r2SCAN+rVV10 predicts that a neutral Cu-site vacancy in Co2CuNi3 (P-3m1, no. 164) (36-atom cell, from the pure elements) (remark: doubtful: it includes the strain energy of another functional's geometry) has a defect formation enthalpy ΔHf of 1.60 eV.